{"compound": "the reactant complex of the gas-phase reaction Ru(C2H5)Cp(CO)2 + HOSiH2OSiH2OH → Ru(OSiH2OSiH2OH)Cp(CO)2 + C2H6", "system": "singlet; path: proton relay through the neighboring OH; second reactant: a molecular model of a pair of neighbouring silanols; surface modeled: silica", "method": "ωB97X-D3(BJ)", "H-C MBO (bond formed on reaction)": 0.00, "hydrogen–oxygen distance for the bond that the reaction forms [Å]": 2.41, "H-O MBO (bond formed on reaction)": 0.03}